* amorphous InGaZnO4 (cooled at 3 K/ps), In atom (neighbours O at 2.06, 2.07, 2.17, 2.21 and 2.49 Å; nearest metal Zn at 3.09 Å; 2.6 Å from the defect) at an O vacancy (charge +1; the missing O was bonded to 2 In, 1 Ga and 1 Zn; nearest metals Ga at 1.5 Å, Zn at 2.0 Å, In at 2.1 Å, In at 2.6 Å and Zn at 3.3 Å): HSE06 on r²SCAN geometries (remark: a learned potential made the glass; this form is never the stable one in HSE06) s-like net spin within the atom's PAW radius 0.003 electrons, spin-up minus spin-down p occupancy of the atom's PAW sphere 0.001 electrons, d spin density integrated over the atom's PAW sphere 0.001 electrons